Li3Mg5PbBi3 (R3m); r2SCAN; volume: 26.1 Å³ per atom
Si<sub>53</sub>Sb (F-43m, No. 216); HSE06; formation energy: 0.02 eV per atom
W<sub>54</sub>F (P-4m2, No. 115), spin polarisation off; r2SCAN; formation energy: 0.05 eV per atom
CrMn<sub>2</sub>AlB<sub>4</sub> (Pmmm, No. 47), spin polarisation off; r2SCAN; density: 5.81 g/cm³; cohesive energy: 5.10 eV/atom; states at Fermi level: 0.462 per eV per atom
Y5Zn2Bi (I4/mcm); r2SCAN+rVV10; shear modulus: 35 GPa; Young's modulus: 88 GPa
ferroelectric perovskite CdTiO<sub>3</sub> (Pna2<sub>1</sub>, No. 33); r2SCAN+rVV10; magnetic moment: 0.00 μB per atom
MgPd<sub>3</sub> (I4/mmm, No. 139), H<sub>i</sub>; BEEF-vdW; change of the cell's net moment with one H atom added: 0.00 μB
ordered Mn<sub>3</sub>Ge<sub>0.5</sub>Si<sub>0.5</sub> (112) (P4/mmm, No. 123); RPBE; adsorption energy of H by RPBE: -0.73 eV; adsorption energy of S by RPBE: -2.16 eV; adsorption energy of H less that of S by RPBE: 1.43 eV
Ba<sub>11</sub>Sr<sub>4</sub>CaO<sub>16</sub> (I4/mmm, No. 139); r2SCAN0; density: 5.70 g/cm³; energy above competing phases: 52 meV/atom
spessartine (Mn<sub>3</sub>Al<sub>2</sub>Si<sub>3</sub>O<sub>12</sub>); r2SCAN+U (remark: the magnetic order is undecided); largest atomic moment: 4.36 μB; magnetisation: 0.00 T; lead of parallel spins over the best other order: -3 meV per magnetic atom
Ti<sub>2</sub>FePd<sub>9</sub> (P4/mmm, No. 123); r2SCAN; magnetic moment: 0.00 μB per atom
Y5Rh2Bi (I4/mcm); r2SCAN+rVV10; shear modulus: 20 GPa; Young's modulus: 53 GPa
Cu<sub>2</sub>InBSe<sub>4</sub> (101) (I-4, No. 82); r2SCAN+rVV10; semilocal electron affinity: 4.11 eV; semilocal ionisation energy: 5.26 eV
Sm<sub>2</sub>(CN<sub>2</sub>)<sub>3</sub> (C2/m, No. 12); the study of doping limits (r2SCAN, against HSE06's band edges); n-type doping limit below the conduction-band bottom: -0.40 eV; p-type doping limit above the valence-band top: 1.25 eV
CdInAsS (R3m, No. 160), V<sub>S</sub><sup>0</sup>, sulfur-rich environment; r2SCAN+rVV10; formation energy: 3.11 eV
W17MoSe36 (P-6m2); HSE06+D3; formation energy: -0.64 eV per atom